formula; symmetry; case; functional; remark; result
Ge9Si; I-4; -; LAK; -; calculated band gap 0.91 eV
Ga5AlN2As4; Cm; -; MS-B86bl; doubtful: it includes the strain energy of another functional's geometry; formation energy -0.18 eV/atom
Ti2Co; I4/mmm; uniaxial strain ∥ [110]: +1.2%; LDA (VWN); -; "density of states within about 0.2 eV of the Fermi level 0.958 states/eV per atom; mean Fermi velocity 2.590 10⁵ m/s; largest spin moment on one atom 0.000 μB"
Mg2Zn5STe6; Cm; -; HSE06; -; calculated smallest direct gap 2.088 eV
Fe2Co2Al3Si; P4/mmm; uniaxial strain ∥ [001]: +1%; PBEsol+DMFT; -; "largest lasting moment of a d shell in the paramagnet 0.421 μB; largest instantaneous moment of a d shell 1.659 μB; mass enhancement of the quasiparticles 1.529"
Pd2TeSe6; P-31m; -; optB88-vdW; doubtful; density of states within about 0.2 eV of the Fermi level 0.427 states/eV per atom
Cs2HfO3; P21/c; -; PBEsol; -; formation energy -2.43 eV/atom
Zr2Ti2Zn; Cmmm; cell parameters taken from Zr2Ti2Ag; PET-OMat-S (machine-learned potential); -; bulk modulus 78 GPa